DFT results

Q: What does RPBE//r²SCAN+rVV10 give for the etch step (*NH)Si(CH3)3 + HF(g) + H2O(g) → *NH2 + H2O(g) + SiF(CH3)3(g) (HF breaking the last Si-N back bond, with H2O as the proton's relay) on α-cristobalite SiO2(101) at a single-silanol coverage of 4.9 groups/nm² (1.63 nm² supercell) (remark: r2SCAN+rVV10 missed its lab check on barriers)?
A: The activation barrier (from the adsorbed state) is 0.84 eV, the transition-state energy (relative to the separated reactants) is 0.09 eV and the reverse barrier (from the adsorbed products) is 1.24 eV.